First-principles data

| Crystal | System | Method | Remark | Average Br–Mg ICOHP of added Br bonded to 3 Mg [eV] | Mean ICOBI per Br–Mg bond, added Br with 3 Mg neighbors |
|---|---|---|---|---|---|
| hydroxylated MgO(111) (13.1 bridging OH/nm²) after OH → Br exchange at 9.8 sites per nm² | in-plane supercell area: 0.92 nm2 | r²SCAN+rVV10 | a rebuilt layer, which a real surface needn't reach; from a provisional projection | -1.21 | 0.17 |